Simulation summary

Within r²SCAN, Mg₂Se₃Sr [Cmc2₁, No. 36] is found to have a density of 3.45 g/cm³, an energy above competing phases of 90 meV/atom and a cohesive energy of 3.82 eV/atom.
CrInO₃ [R3̄, No. 148] was studied in r2SCAN+U, where its density equals 6.36 g/cm³.
Within r2SCAN+rVV10, MgHg3F6 [R32] is found to have a density of 7.59 g/cm³, an energy above competing phases of 82 meV/atom and a cohesive energy of 3.06 eV/atom.
Within r2SCAN+rVV10, PbPrRhTl₄ [P4/mmm, No. 123] is found to have a density of 11.75 g/cm³, an energy above competing phases of 33 meV/atom and a states at Fermi level of 0.51 per eV per atom.
GeO₄Rb₂Tl₂ [P2₁/c, No. 14] was studied in r2SCAN+rVV10, where its density equals 5.81 g/cm³, its energy above competing phases equals 43 meV/atom and its cohesive energy equals 3.91 eV/atom.
Within r²SCAN, P₂Rh₂Sr [I4/mmm, No. 139] is found to have a density of 6.39 g/cm³, an energy above competing phases of 50 meV/atom, a cohesive energy of 4.94 eV/atom and a states at Fermi level of 0.58 per eV per atom.
CsF₃Sn [Cc, No. 9] was studied in r2SCAN+rVV10, where its density equals 4.85 g/cm³ and its cohesive energy equals 4.10 eV/atom.
Ge₃Rh₂Te₃ [R3̄, No. 148] was studied in r2SCAN+rVV10, where its density equals 7.45 g/cm³, its energy above competing phases equals -8 meV/atom and its cohesive energy equals 4.34 eV/atom.
Within r2SCAN+rVV10, Sr3Bi2Te2S4 [R-3m] is found to have a density of 5.45 g/cm³, an energy above competing phases of 12 meV/atom and a cohesive energy of 4.07 eV/atom.
HPSr₂ [R3̄m, No. 166] was studied in r2SCAN+rVV10, where its density equals 3.31 g/cm³, its energy above competing phases equals 118 meV/atom and its cohesive energy equals 3.41 eV/atom.
Within r²SCAN, AlGeTc [C2/m, No. 12] is found to have a density of 7.69 g/cm³, an energy above competing phases of 37 meV/atom and a cohesive energy of 5.00 eV/atom.
Within GGA-PBEsol, GeLaLiSe₄ [P2₁/m, No. 11] is found to have a density of 4.98 g/cm³.
MgSbSn₃Te₃ [Pm3̄m, No. 221] was studied in r²SCAN, where its density equals 6.16 g/cm³, its energy above competing phases equals 59 meV/atom, its cohesive energy equals 2.94 eV/atom and its states at Fermi level equals 0.40 per eV per atom.
LiMnSb [P4/nmm] was studied in r²SCAN, where its density equals 4.51 g/cm³, its energy above competing phases equals -57 meV/atom and its cohesive energy equals 2.95 eV/atom.
Ba₃I₈Ra₅Te₈ [Cm, No. 8] was studied in r2SCAN+rVV10, where its density equals 6.04 g/cm³ and its cohesive energy equals 3.69 eV/atom.
F₂LiNa [P4̄m2, No. 115] was studied in r2SCAN+rVV10, where its density equals 2.24 g/cm³, its energy above competing phases equals 135 meV/atom and its cohesive energy equals 4.09 eV/atom.